PtF5 (C2/c) | r2SCAN+rVV10 shifted to the HSE06 gap | refractive index nc at 589 nm 2.52 | n (E ∥ b, λ = 589 nm) 2.67 | index of refraction for 589 nm light polarized perpendicular to the bc-plane 2.70
PdSbAs (P213, #198) | DFT (r2SCAN) | heat of formation -0.33 eV atom⁻¹